Simulation summary

formula, symmetry, method, result
La2RhGa12, P4/nbm, DFT-r2SCAN, nearest neighbours (Ga–Ga) 2.46 Å; nearest neighbours (Rh–Ga) 2.53 Å; nearest neighbours (La–Ga) 3.19 Å
MgZr2In, I4/mmm, DFT-r2SCAN, nearest neighbours (Mg–In) 3.13 Å; nearest neighbours (Zr–Zr) 3.13 Å
Rb2Pt(CO3)2, C2/m, DFT-r2SCAN, nearest neighbours (C–O) 1.24 Å; nearest neighbours (Pt–O) 2.03 Å; nearest neighbours (Rb–O) 2.86 Å
SrRhCuIn, R3m, DFT-r2SCAN, nearest neighbours (Rh–In) 2.63 Å; nearest neighbours (Cu–In) 2.66 Å; nearest neighbours (Sr–Cu) 2.96 Å